First-principles data

Compound  Space group  Theory  Bulk modulus [GPa]
manganese aluminum silicide Mn3Al2Si  No. 12  r2SCAN  113
Ti-Fe-Al compound Ti2Fe3Al  No. 194  r2SCAN  141
Ti4MnInGaAl  No. 47  r2SCAN  103
Cs8CrAs14O4  No. 5  r2SCAN+rVV10  12
SnTeS4  No. 164  r2SCAN+rVV10  33
Cr-Rh compound Cr3Rh5  No. 38  r2SCAN  208
NbVAsP  No. 11  r2SCAN  126
lead yttrium zirconium oxide PbY2ZrO6  No. 146  r2SCAN  143
NbV2Mn4Ga  I4/mmm  r2SCAN  113
Mn-Pd compound MnPd2  No. 123  r2SCAN  154
Ba2CrMn2P2O2  No. 139  r2SCAN  73
Sn3Te2S10  No. 12  r2SCAN+rVV10  33
Zn2GeS4  No. 82  r2SCAN  51
manganese iron nitride MnFe4N5  No. 119  PBEsol  296
Ti-Mo-Mn compound Ti4Mo2Mn7  No. 166  r2SCAN  105
Co6Pd2C  P4/mmm  r2SCAN  197
Ti2OsO6  Pmn21  r2SCAN+U  247
Co8Al  I4/mmm  r2SCAN  197
tungsten beryllium boride WBeB  No. 187  r2SCAN  287
Cs8CrO5(N3)3F  No. 1  r2SCAN+rVV10  18
Mg4NiMn3O8  R-3m  r2SCAN+U  168
full-Heusler Fe2VGa  -  r2SCAN  159
Fe-Rh-Pd compound Fe4Rh3Pd  No. 229  r2SCAN  203
radium zirconium fluoride RaZrF6  No. 225  r2SCAN  39
Ga2Ge2Te  No. 141  r2SCAN  55
ordered CoGe0.25Si0.75  No. 146  r2SCAN  228
palmierite-type Sr3V2O8  -  r2SCAN  91
platinum titanium nitride PtTi4N3  No. 194  r2SCAN  254
SbI2Cl  P-1  r2SCAN+rVV10  8
lithium manganese vanadium oxide LiMnVO4  No. 62  r2SCAN+U+rVV10  84
Mn-Ir-Pd compound Mn2IrPd  No. 123  r2SCAN  168
Ca2Mg3CdNiS7  Pc  r2SCAN  54